Q: What does GGA-PBEsol give for neutral O in an interstitial position in aluminium arsenide (Al-rich environment, 32 atoms per supercell)?
A: The defect formation energy is -1.66 eV.

Q: What does GGA-PBEsol give for a neutral missing Rh atom in layered LiRhO2 (space group R-3m, no. 166) (28-atom cell, chemical potentials of the pure elements)?
A: The defect formation energy is 0.48 eV.

Task: estimate the LDA result for neutral Sn on the Pb site (site 1 of 2) in orthorhombic Pb3SnS4 (lead tin sulfide) (space group Pmn21, no. 31) (32-atom cell, chemical potentials of the pure elements) (remark: doubtful: it includes the strain energy of another functional's geometry).
Answer: defect formation energy 0.32 eV

Task: estimate the rev-vdW-DF2 result for neutral B in an interstitial position in trigonal Ca3AuAl3Ge2 (calcium gold aluminum germanide) (space group P31m, no. 157) (27-atom cell, chemical potentials of the pure elements) (remark: doubtful: it includes the strain energy of another functional's geometry).
Answer: defect formation energy 1.94 eV

Task: estimate the HSE06 result for neutral Ti on the Ge site in orthorhombic Ti5Ge2Si (space group Fmmm, no. 69) (32-atom cell, chemical potentials of the pure elements) (remark: doubtful: it includes the strain energy of another functional's geometry).
Answer: defect formation energy 2.44 eV

Task: estimate the WC result for neutral Ga on the In site (site 2 of 5) in triclinic In5Ga3As4Sb4 (space group P1, no. 1) (32-atom cell, chemical potentials of the pure elements) (remark: doubtful: it includes the strain energy of another functional's geometry).
Answer: defect formation energy -0.21 eV

Task: estimate the HSE06 result for a neutral missing Se atom (4-fold site) in monoclinic KCu3Se2 (potassium copper selenide) (space group C2/m, no. 12) (36-atom cell, chemical potentials of the pure elements) (remark: doubtful: it includes the strain energy of another functional's geometry).
Answer: defect formation energy 2.38 eV

Task: estimate the rev-vdW-DF2 result for a neutral missing In atom in hexagonal Hf-Ti-In compound Hf3Ti2In3 (space group P63/mcm, no. 193) (32-atom cell, chemical potentials of the pure elements) (remark: doubtful: it includes the strain energy of another functional's geometry).
Answer: defect formation energy 2.87 eV

Q: What does OFR2 give for neutral H in an interstitial position in hexagonal Ca-Y-Ag compound CaY2Ag6 (space group P6/mmm, no. 191) (27-atom cell, chemical potentials of the pure elements) (remark: doubtful: it includes the strain energy of another functional's geometry)?
A: The defect formation energy is -0.21 eV.

Task: estimate the r²SCAN result for a neutral missing Ta atom in tetragonal Ta4CoSi (tantalum cobalt silicide) (space group P4/mcc, no. 124) (24-atom cell, chemical potentials of the pure elements).
Answer: defect formation energy 3.88 eV

Q: What does PET-MAD-S 1.6 (machine-learned potential) give for the neutral Pd self-interstitial in trigonal Y3PdZn3Si2 (yttrium palladium zinc silicide) (space group P31m, no. 157) (27-atom cell, chemical potentials of the pure elements)?
A: The defect formation energy is 1.39 eV.

Q: What does rMS-RPBEl give for neutral Se on the S site in monoclinic Sc4PSe2S (space group P2/m, no. 10) (32-atom cell, chemical potentials of the pure elements) (remark: doubtful: it includes the strain energy of another functional's geometry)?
A: The defect formation energy is 0.64 eV.

Q: What does GGA-PBEsol give for a neutral missing Sc atom in tetragonal Sc-Pt-Zn compound ScPt2Zn (space group I4/mmm, no. 139) (32-atom cell, chemical potentials of the pure elements)?
A: The defect formation energy is 3.68 eV.

Q: What does HSE06 give for the neutral Ge self-interstitial in cubic La4Ge3 (lanthanum germanide) (space group I-43d, no. 220) (La-rich environment, 28 atoms per supercell) (remark: doubtful: it includes the strain energy of another functional's geometry)?
A: The defect formation energy is 3.26 eV.

Q: What does SevenNet-l3i5 (machine-learned potential) give for a neutral missing Ti atom (next to 12 Fe and 4 Ti) in rhombohedral Ti-Fe-Al compound Ti3Fe8Al (space group R3m, no. 160) (36-atom cell, chemical potentials of the pure elements)?
A: The defect formation energy is 3.16 eV.

Task: estimate the r²SCAN result for a neutral missing La atom in cubic SrLaAuGe (strontium lanthanum gold germanide) (space group F-43m, no. 216) (32-atom cell, chemical potentials of the pure elements).
Answer: defect formation energy 2.97 eV

Q: What does GGA-PBEsol give for a neutral missing W atom (next to 4 Ta, 3 Ti and 1 W) in trigonal Ti-Ta-W compound TiTaW2 (space group P-3m1, no. 164) (36-atom cell, chemical potentials of the pure elements)?
A: The defect formation energy is 2.86 eV.

Task: estimate the LDA result for a neutral missing Al atom (site 2 of 4) in tetragonal Al3P2As (space group P-4m2, no. 115) (48-atom cell, chemical potentials of the pure elements) (remark: doubtful: it includes the strain energy of another functional's geometry).
Answer: defect formation energy 4.35 eV

Q: What does r²SCAN give for a neutral missing Ni atom (next to 2 In, 6 Ni and 3 Sb) in hexagonal Ni6In2BiSb (nickel indium bismuth antimonide) (space group P-6m2, no. 187) (30-atom cell, chemical potentials of the pure elements)?
A: The defect formation energy is -0.17 eV.

Task: estimate the optB88-vdW result for a neutral missing S atom (site 2 of 4) in monoclinic InGa7Se4S4 (space group Pm, no. 6) (32-atom cell, chemical potentials of the pure elements) (remark: doubtful: it includes the strain energy of another functional's geometry).
Answer: defect formation energy 3.05 eV

Q: What does PET-OMat-S (machine-learned potential) give for neutral Ga on the Ti site (next to 3 As, 3 Ga and 2 Ti) in hexagonal Ti10Ga3As3 (titanium gallium arsenide) (space group P-62m, no. 189) (48-atom cell, chemical potentials of the pure elements)?
A: The defect formation energy is 1.45 eV.

Q: What does HSE06+D3(BJ) give for a neutral missing Bi atom (site 1 of 2) in tetragonal BaBi4O6Cl2 (space group I4/mmm, no. 139) (26-atom cell, chemical potentials of the pure elements) (remark: doubtful: it includes the strain energy of another functional's geometry)?
A: The defect formation energy is 6.81 eV.

Task: estimate the HSE06 result for a neutral Ti vacancy (12-fold site) in Ti4Co7Ge3Si3 (space group R3m) (34-atom cell, from the pure elements) (remark: doubtful: it includes the strain energy of another functional's geometry).
Answer: defect formation energy 2.90 eV

Q: What does PET-OMat-S (machine-learned potential) give for neutral Ga on the Ni site in triclinic Ca-Ni-Ga compound Ca3Ni2Ga3 (space group P-1, no. 2) (32-atom cell, chemical potentials of the pure elements)?
A: The defect formation energy is 0.11 eV.